With RPBE, we obtain for an Cu adatom on Cu(111) (remark: the same calculation in r2SCAN+rVV10 missed its lab check on barriers) a hopping barrier along the easiest diffusion direction of 0.052 eV.
Calculations on a single Ru adatom on Mo(110) with Al in a quarter of its top layer with r2SCAN+rVV10 (remark: not checked against measurements; the added element's arrangement is assumed) yield a hopping barrier along the easiest diffusion direction of 0.952 eV.
Calculations on a single Cu adatom on monolayer MoS2 under 3% of biaxial tension with r2SCAN+rVV10 (remark: this method missed its lab check on barriers; may depend on the cell and k-mesh) yield a hopping barrier along the easiest diffusion direction of 0.445 eV.
Calculations on a single Cu adatom on one layer of pseudomorphic Cu on W(110) with GGA-PBEsol (remark: not checked against measurements; the added element's arrangement is assumed) yield a hopping barrier along the easiest diffusion direction of 0.285 eV and an activation barrier for atomic exchange between the adatom and the surface layer of 0.009 eV.
Calculations on a single Cu adatom on Co(0001) with Pb in a quarter of its top layer with r2SCAN+rVV10 (remark: not checked against measurements; the added element's arrangement is assumed) yield a hopping barrier along the easiest diffusion direction of 0.471 eV and an activation barrier for atomic exchange between the adatom and the surface layer of 0.899 eV.
Calculations on a single W adatom on the Ta(110) surface whose outermost layer is one-quarter Al with GGA-PBEsol (remark: not checked against measurements; the added element's arrangement is assumed) yield a hopping barrier along the easiest diffusion direction of 1.484 eV and an activation barrier for atomic exchange between the adatom and the surface layer of 1.450 eV.
Calculations on a single Al adatom on a (1×1) Al monolayer on Ru(0001) with RPBE (remark: not checked against measurements; the added element's arrangement is assumed) yield a hopping barrier along the easiest diffusion direction of 0.205 eV.
With HSE06//r2SCAN+rVV10, we obtain for a single Ag adatom on clean GaN(10-10) (remark: the same calculation in r2SCAN+rVV10 missed its lab check on barriers) a hopping barrier along the easiest diffusion direction of 0.408 eV and an activation energy for surface diffusion by hopping, second-lowest-barrier direction of 0.564 eV.
With HSE06//r2SCAN+rVV10, we obtain for a single Al_ad on Si(111) with all top-layer Si atoms singly Cl-terminated (remark: the same calculation in r2SCAN+rVV10 missed its lab check on barriers; the program warned about an electronic state; may depend on the cell and k-mesh) a hopping barrier along the easiest diffusion direction of 0.143 eV.
With RPBE, we obtain for a single H adatom on Pt(111) (remark: the same calculation in r2SCAN+rVV10 missed its lab check on barriers) a hopping barrier along the easiest diffusion direction of 0.070 eV.
Calculations on an individual ruthenium adatom on a two-monolayer pseudomorphic platinum film on Ir(111) with r2SCAN+rVV10 (remark: not checked against measurements; the added element's arrangement is assumed) yield a hopping barrier along the easiest diffusion direction of 0.171 eV.
With HSE06//r2SCAN+rVV10, we obtain for a single Mo adatom on clean MgO(100) (remark: the same calculation in r2SCAN+rVV10 missed its lab check on barriers) a hopping barrier along the easiest diffusion direction of 0.144 eV.
With r2SCAN+rVV10, we obtain for one molybdenum atom adsorbed on the bare (001) face of β-phase Mo2N (remark: this method missed its lab check on barriers; the adatom is metastable, as it's lower once it enters or rearranges the surface; the slab's magnetism may be an artefact) a hopping barrier along the easiest diffusion direction of 0.665 eV.